Calculated properties

crystal  symmetry  system  method  remark  result  measured
NaCl-type hafnium monocarbide  -  biaxially strained by +1% in the (110) plane  DFT-PBEsol  -  λ_ep 0.182; 300 K electron mean free path 22.77 nm  -
CsCl-type RuTi  -  -  DFT-PBEsol  -  λ_ep 0.140; 300 K electron mean free path 34.05 nm  -
B2 rhodium aluminide  -  at 6 GPa  DFT-PBEsol  -  λ_ep 0.110; 300 K electron mean free path 61.12 nm  -
In  I4/mmm  +1.2% uniaxial strain along [100]  DFT-PBEsol  -  λ_ep 0.935; 300 K electron mean free path 9.370 nm  unstrained In (I4/mmm): electron–phonon coupling constant 0.81
B2 RuHf  -  -  DFT-PBEsol  -  λ_ep 0.115; 300 K electron mean free path 47.14 nm  -
B2 CdCa  -  -  DFT (r2SCAN)  -  λ_ep 0.354; 300 K electron mean free path 10.02 nm  -
rock-salt titanium monocarbide  -  at 3 GPa  DFT-PBEsol  doubtful  λ_ep 0.191  -
gamma-TiAl  P4/mmm  -2.4% uniaxial strain along [110]  DFT (r2SCAN)  -  λ_ep 0.397; 300 K electron mean free path 5.838 nm  -